Computed values

hexagonal-diamond Ge (P63/mmc), +2.4% biaxial strain in the (11-20) plane, other dimensions held / optB88-vdW / lowest zone-center optical phonon frequency (negative if imaginary) 52.47 cm^-1